r2SCAN shifted to the HSE06 gap + spin-orbit coupling gives InBiSe₂ in R3m a refractive index at 589 nm (across c) of 4.00 and a refractive index at 589 nm (along c) of 3.77.